DFT results

RbKSi2H6 (R-3m)
functional: HSE06
calculated band gap: 3.30 eV